Computed values

Formula & Space group & Theory & Result \\
\hline
Ba1 Cu1 Te3 Y1 & P21/m, no. 11 & r2SCAN+rVV10 & principal EFG component Vzz at the Ba site 2.42 ×10²¹ V/m²; EFG asymmetry (Ba) 0.07; absolute value of the nuclear quadrupole coupling constant of barium 13.8 MHz; highest NQR transition frequency for Ba 6.91 MHz; principal EFG component Vzz at the Y site -1.41 ×10²¹ V/m²; EFG asymmetry (Y) 0.09 \\
C14H13NO6Zn & P-1 & r2SCAN+rVV10 shifted to the HSE06 gap & refractive index n at 35° from [100] (λ = 589 nm) 1.57; principal refractive index at 589 nm (15° from b) 1.91; principal refractive index at 589 nm (axis inclined 43° to c) 2.05 \\
Al11 Ga1 & P6/mmm, no. 191 & r2SCAN & Im ε_inter at ħω = 0.5 eV 338; Im ε_inter at ħω = 0.75 eV 188; Im ε_inter at ħω = 1 eV 103; Im ε_inter at ħω = 1.25 eV 54; Im ε_inter at ħω = 1.5 eV 30; Im ε_inter at ħω = 2 eV 13 \\
Ca2 Cu1 In3 & Cm, no. 8 & r2SCAN & C44 33.6 GPa; C55 28.9 GPa; C66 31.5 GPa; C15 4.1 GPa; C25 9.1 GPa; C35 0.5 GPa \\
B6 Nb2 Ti1 & P6/mmm, no. 191 & r2SCAN & titanium 3d occupation number per atom 2.9; DOS-weighted average of E − EF over occupied Ti 3d states -3.53 eV; niobium 4d occupation number per atom 4.1; DOS-weighted average of E − EF over occupied Nb 4d states -4.59 eV; boron 2p occupation number per atom 2.5; DOS-weighted average of E − EF over occupied B 2p states -6.02 eV \\
La2Mg12Pt7 & P-6 & r2SCAN & N(EF) with SOC 0.40 per eV per atom; cohesive energy including spin-orbit coupling 3.84 eV/atom \\
Dy2Ni3B6 & Cmmm & r2SCAN & mean atomic volume 10.4 Å³ per atom \\
Ba2BiIrO6 & Fm-3m & r2SCAN & absorption cross section per particle volume (C_abs/V) for a small sphere immersed in water, 400 to 700 nm 4.3 μm²/μm³; absorption cross section per particle volume (C_abs/V) for a small sphere immersed in water, 700 to 1350 nm 1.0 μm²/μm³ \\